DFT results

The (1 0 2) facet of tetragonal CoNi3Si8 (I4/mmm) (spin-unpolarized) was studied in r²SCAN, where its surface energy σ equals 1.49 J m-2.

The (0 1 0) facet of orthorhombic copper germanium selenide (Imm2) was studied in r²SCAN, where its surface energy σ equals 0.33 J m-2.

Within r²SCAN, the (21-30) facet of hexagonal BN3Zn3 (P6_3/m) is found to have a surface energy σ of 1.07 J m-2.

The (1 1 0) facet of tetragonal NbSi2VZr2 (P-4m2) was studied in r²SCAN, where its surface energy σ equals 2.32 J m-2.

Within r²SCAN, the (01-13) facet of trigonal AlCNSi (P3m1) (remark: may be polar) is found to have a surface energy σ of 3.05 J m-2.

Within r²SCAN, the (1 0 0) facet of orthorhombic ordered Mg0.3Zn0.7F2 (Cmmm) is found to have a surface energy σ of 0.62 J m-2.

The (121) surface of Sr3BSbN2 (Pnma) was studied in r²SCAN+rVV10, where its surface energy σ equals 0.71 J m-2.

Within r²SCAN+rVV10, the (0 0 1) facet of monoclinic AsNa (P2_1/c) is found to have a surface energy σ of 0.39 J m-2.

The (10-11) facet of rhombohedral Pd2Y3 (R-3) was studied in r²SCAN, where its surface energy σ equals 1.04 J m-2.

The (10-14) facet of rhombohedral ordered Cd0.5Zn0.5O (R-3m) was studied in r²SCAN, where its surface energy σ equals 0.72 J m-2.

The (01-12) surface of KBa7Sb3Te3 (R3) was studied in r²SCAN+rVV10 (remark: perhaps lowered by a distortion), where its surface energy σ equals 0.57 J m-2.

Within r²SCAN, the (1 1 0) facet of orthorhombic AlGa2P3 (Cmc2_1) is found to have a surface energy σ of 0.84 J m-2.

Within r²SCAN, the (0001) facet of hexagonal HfNaS2 (P6_3/mmc) (alt. termination) is found to have a surface energy σ of 0.63 J m-2.

Within r²SCAN+rVV10, the (0001) facet of rhombohedral O3SbTl (R3m) (remark: may be polar) is found to have a surface energy σ of 0.97 J m-2.

Within r²SCAN, the (1 0 1) facet of monoclinic AsCu3S2Se2 (C2) is found to have a surface energy σ of 0.30 J m-2.

The (10-14) facet of rhombohedral AlCoMo4Ti2 (R-3m) was studied in r²SCAN, where its surface energy σ equals 2.75 J m-2.

Within r²SCAN, the (0 1 0) facet of gadolinium aluminate perovskite (Pnma) is found to have a surface energy σ of 1.66 J m-2.

Within r²SCAN, the (210) surface of FeCoNiGa (F-43m) is found to have a surface energy σ of 2.25 J m-2.

Within r²SCAN, the (110) surface of BaCaSn2 (Pmn21) is found to have a surface energy σ of 0.54 J m-2.

The (0 1 1) facet of orthorhombic ordered Cs0.5Rb0.5CO2 (Pnma) was studied in r²SCAN+rVV10, where its surface energy σ equals 0.35 J m-2.

The (510) surface of GaAl4N5 (Cmc21) was studied in r²SCAN, where its surface energy σ equals 2.30 J m-2.

The (10-17) facet of rhombohedral AgC2GaO6 (R-3) was studied in r²SCAN+rVV10, where its surface energy σ equals 0.67 J m-2.

Within r²SCAN, the (112) surface of La6Cu5Sb8 (I-4) is found to have a surface energy σ of 0.92 J m-2.

The (11-20) facet of hexagonal Bi2Tl (P6/mmm) was studied in r²SCAN+rVV10, where its surface energy σ equals 0.40 J m-2.